Simulation summary

CrP2Se6 (R3)
functional: r²SCAN, with independent particles
extinction coefficient κ of the film at a wavelength of 365 nm: 1.26
film n at 365 nm: 3.10

BaVSi2O7 (I4/m)
functional: r²SCAN+U with the gap of HSE06, with independent particles
extinction coefficient κ of the film at a wavelength of 365 nm: 0.00
film n at 365 nm: 1.81

HfN₃Sc₂ (P3̄m1)
functional: r²SCAN, with independent particles
extinction coefficient κ of the film at a wavelength of 365 nm: 0.65
film n at 365 nm: 2.62

PtSiSr (P6̄m2)
functional: r²SCAN, with independent particles
extinction coefficient κ of the film at a wavelength of 365 nm: 1.51
film n at 365 nm: 1.56

HgMg₂ (Pnma)
functional: r²SCAN, with independent particles
extinction coefficient κ of the film at a wavelength of 365 nm: 3.47
film n at 365 nm: 0.80

CaIr₂Zn₉ (I4₁/amd)
functional: r²SCAN, with independent particles
extinction coefficient κ of the film at a wavelength of 365 nm: 2.90
film n at 365 nm: 1.85

Cu₃In₃O₈ (P2₁/c)
functional: r²SCAN+rVV10 with the gap of HSE06, with independent particles
extinction coefficient κ of the film at a wavelength of 365 nm: 0.91
film n at 365 nm: 2.14

Ba₂Bi₂CsO₇ (I4mm)
functional: r²SCAN, with independent particles
extinction coefficient κ of the film at a wavelength of 365 nm: 0.52
film n at 365 nm: 2.09

As₄BeCdSn₂ (I4̄)
functional: r²SCAN+rVV10 with the gap of HSE06, with independent particles
extinction coefficient κ of the film at a wavelength of 365 nm: 1.53
film n at 365 nm: 3.71

Fe5Ga3 (Cmmm)
functional: r²SCAN, with independent particles
extinction coefficient κ of the film at a wavelength of 365 nm: 2.38
film n at 365 nm: 2.18

B₆Co₂₀Ti₃ (Fm3̄m)
functional: r²SCAN, with independent particles
extinction coefficient κ of the film at a wavelength of 365 nm: 3.27
film n at 365 nm: 2.60

FeGeHf (P6̄2m)
functional: r²SCAN, with independent particles
extinction coefficient κ of the film at a wavelength of 365 nm: 2.26
film n at 365 nm: 2.80

Mn₂S₄Ti (Cm)
functional: r²SCAN, with independent particles
extinction coefficient κ of the film at a wavelength of 365 nm: 1.42
film n at 365 nm: 2.82

UNi2Sn2 (I4/mmm)
functional: r²SCAN, with independent particles
extinction coefficient κ of the film at a wavelength of 365 nm: 1.95
film n at 365 nm: 2.87

double perovskite La₂LiO₆Ru
functional: r²SCAN with the gap of HSE06, with independent particles
extinction coefficient κ of the film at a wavelength of 365 nm: 0.22
film n at 365 nm: 2.50

L12 MnPt₃ (Pm3̄m)
functional: r²SCAN, with independent particles
extinction coefficient κ of the film at a wavelength of 365 nm: 3.42
film n at 365 nm: 1.94

CoMn₂ (I4/mmm)
functional: r²SCAN, with independent particles
extinction coefficient κ of the film at a wavelength of 365 nm: 3.58
film n at 365 nm: 2.88

GaHf₂Sb₃ (P4̄m2)
functional: r²SCAN, with independent particles
extinction coefficient κ of the film at a wavelength of 365 nm: 2.76
film n at 365 nm: 3.64

B₄ScY (P6/mmm)
functional: r²SCAN, with independent particles
extinction coefficient κ of the film at a wavelength of 365 nm: 1.79
film n at 365 nm: 2.61

BaGd₂Se₄ (Pnma)
functional: r²SCAN with the gap of HSE06, with independent particles
extinction coefficient κ of the film at a wavelength of 365 nm: 0.49
film n at 365 nm: 3.31

Dy4Hg5Zn2 (P2/m)
functional: r²SCAN+rVV10, with independent particles
extinction coefficient κ of the film at a wavelength of 365 nm: 2.13
film n at 365 nm: 2.06

CuMgS3 (C2/c)
functional: r²SCAN with the gap of HSE06, with independent particles
extinction coefficient κ of the film at a wavelength of 365 nm: 0.78
film n at 365 nm: 2.66

Hf2Hg (I4/mmm)
functional: r²SCAN, with independent particles
extinction coefficient κ of the film at a wavelength of 365 nm: 2.99
film n at 365 nm: 2.62

AgCa₃Zn (Pmc2₁)
functional: r²SCAN, with independent particles
extinction coefficient κ of the film at a wavelength of 365 nm: 1.66
film n at 365 nm: 0.63

B₄Os₅Sc₂ (Pbam)
functional: r²SCAN, with independent particles
extinction coefficient κ of the film at a wavelength of 365 nm: 3.00
film n at 365 nm: 4.19

Ca₂MnO₆Ti (P2₁/c)
functional: r²SCAN+U with the gap of HSE06, with independent particles
extinction coefficient κ of the film at a wavelength of 365 nm: 0.25
film n at 365 nm: 3.03

La₄Pt₃Te (P6₃/mmc)
functional: r²SCAN+rVV10, with independent particles
extinction coefficient κ of the film at a wavelength of 365 nm: 2.13
film n at 365 nm: 3.42

4H-niobium diselenide (P6̄m2)
functional: r²SCAN+rVV10, with independent particles
extinction coefficient κ of the film at a wavelength of 365 nm: 1.08
film n at 365 nm: 3.29

Bi3FeMo2O12 (C2/c)
functional: r²SCAN+U with the gap of HSE06, with independent particles
extinction coefficient κ of the film at a wavelength of 365 nm: 0.02
film n at 365 nm: 2.74

Hf₃LiSi₃ (C2/m)
functional: r²SCAN, with independent particles
extinction coefficient κ of the film at a wavelength of 365 nm: 2.42
film n at 365 nm: 2.95

Ni₄O₈Sr (R3̄m)
functional: r²SCAN+U with the gap of HSE06, with independent particles
extinction coefficient κ of the film at a wavelength of 365 nm: 0.79
film n at 365 nm: 3.32

Heusler Au2ZrIn (Fm-3m)
functional: r²SCAN, with independent particles
extinction coefficient κ of the film at a wavelength of 365 nm: 2.65
film n at 365 nm: 2.32